First-principles data

crystal & symmetry & theory & result \\
\hline
ScHBrCl & P6₃mc & r2SCAN+rVV10 & electric field gradient V_zz at Cl 1.18 ×10²¹ V/m²; Cl-site field-gradient asymmetry parameter 0.00; magnitude of the Cl quadrupole coupling constant 2.33 MHz; highest NQR transition frequency for Cl 1.16 MHz \\
C12H11Cl2HgNOS & P-1 & r2SCAN+rVV10 & electric field gradient V_zz at N 4.03 ×10²¹ V/m²; N-site field-gradient asymmetry parameter 0.62; magnitude of the N quadrupole coupling constant 1.99 MHz; highest NQR transition frequency for N 1.80 MHz; electric field gradient V_zz at O 25.2 ×10²¹ V/m²; O-site field-gradient asymmetry parameter 0.46 \\
Sc₂GaSi₂ & P4/mbm & r2SCAN & electric field gradient V_zz at Sc 2.54 ×10²¹ V/m²; Sc-site field-gradient asymmetry parameter 0.58; magnitude of the Sc quadrupole coupling constant 13.5 MHz; highest NQR transition frequency for Sc 2.80 MHz; electric field gradient V_zz at Ga -2.60 ×10²¹ V/m²; Ga-site field-gradient asymmetry parameter 0.00 \\
Co₂NiCuN & P4/mmm & r2SCAN & electric field gradient V_zz at Co 4.92 ×10²¹ V/m²; Co-site field-gradient asymmetry parameter 0.47; magnitude of the Co quadrupole coupling constant 50.0 MHz; highest NQR transition frequency for Co 10.5 MHz; electric field gradient V_zz at Ni 4.51 ×10²¹ V/m²; Ni-site field-gradient asymmetry parameter 0.00 \\
Sr₂Ir₃ZnSi₄ & P4̄m2 & r2SCAN & electric field gradient V_zz at Sr 3.41 ×10²¹ V/m²; Sr-site field-gradient asymmetry parameter 0.61; magnitude of the Sr quadrupole coupling constant 25.1 MHz; highest NQR transition frequency for Sr 4.06 MHz; electric field gradient V_zz at Zn 1.13 ×10²¹ V/m²; Zn-site field-gradient asymmetry parameter 0.00 \\
Rh₂SiAs & Pmc2₁ & r2SCAN & electric field gradient V_zz at Si -3.70 ×10²¹ V/m²; Si-site field-gradient asymmetry parameter 0.94; electric field gradient V_zz at As -8.08 ×10²¹ V/m²; As-site field-gradient asymmetry parameter 0.84; magnitude of the As quadrupole coupling constant 60.8 MHz; highest NQR transition frequency for As 33.7 MHz \\
Zn₃In & Cmcm & r2SCAN & electric field gradient V_zz at In -4.28 ×10²¹ V/m²; In-site field-gradient asymmetry parameter 0.43; magnitude of the In quadrupole coupling constant 79.9 MHz; highest NQR transition frequency for In 13.1 MHz \\
K₄Zn₂SnGe & Amm2 & r2SCAN & electric field gradient V_zz at Zn -13.3 ×10²¹ V/m²; Zn-site field-gradient asymmetry parameter 0.26; magnitude of the Zn quadrupole coupling constant 39.3 MHz; highest NQR transition frequency for Zn 11.6 MHz; electric field gradient V_zz at Sn -2.11 ×10²¹ V/m²; Sn-site field-gradient asymmetry parameter 0.31 \\
Ca₂YPt₂ & P4/mbm & r2SCAN & electric field gradient V_zz at Ca 2.18 ×10²¹ V/m²; Ca-site field-gradient asymmetry parameter 0.89; magnitude of the Ca quadrupole coupling constant 2.15 MHz; highest NQR transition frequency for Ca 0.421 MHz; electric field gradient V_zz at Y 8.19 ×10²¹ V/m²; Y-site field-gradient asymmetry parameter 0.00 \\
SrHgCd & P6̄m2 & r2SCAN & electric field gradient V_zz at Sr -0.89 ×10²¹ V/m²; Sr-site field-gradient asymmetry parameter 0.00; magnitude of the Sr quadrupole coupling constant 6.59 MHz; highest NQR transition frequency for Sr 1.10 MHz; electric field gradient V_zz at Cd 15.1 ×10²¹ V/m²; Cd-site field-gradient asymmetry parameter 0.00 \\
Sc6SiSe5 & C2/m & r2SCAN & electric field gradient V_zz at Si 0.11 ×10²¹ V/m²; Si-site field-gradient asymmetry parameter 0.67 \\
GdY₂Mg₃HgAl₂ & Amm2 & r2SCAN & electric field gradient V_zz at Al -1.34 ×10²¹ V/m²; Al-site field-gradient asymmetry parameter 0.08; magnitude of the Al quadrupole coupling constant 4.75 MHz; highest NQR transition frequency for Al 1.42 MHz \\
Cu₆AgSn & P6̄m2 & r2SCAN & electric field gradient V_zz at Ag -0.63 ×10²¹ V/m²; Ag-site field-gradient asymmetry parameter 0.16 \\
Ba₄Pt₃Ga & Pmm2 & r2SCAN & electric field gradient V_zz at Ga 8.91 ×10²¹ V/m²; Ga-site field-gradient asymmetry parameter 0.20; magnitude of the Ga quadrupole coupling constant 36.8 MHz; highest NQR transition frequency for Ga 18.5 MHz \\
PbIr₂O₆ & P3̄1m & r2SCAN & electric field gradient V_zz at Pb -3.84 ×10²¹ V/m²; Pb-site field-gradient asymmetry parameter 0.00; electric field gradient V_zz at O -7.10 ×10²¹ V/m²; O-site field-gradient asymmetry parameter 0.39; magnitude of the O quadrupole coupling constant 4.40 MHz; highest NQR transition frequency for O 1.28 MHz \\
LuCuSb₂ & P4/nmm & r2SCAN & electric field gradient V_zz at Lu 0.97 ×10²¹ V/m²; Lu-site field-gradient asymmetry parameter 0.00; magnitude of the Lu quadrupole coupling constant 81.8 MHz; highest NQR transition frequency for Lu 17.5 MHz; electric field gradient V_zz at Cu 0.15 ×10²¹ V/m²; Cu-site field-gradient asymmetry parameter 0.00 \\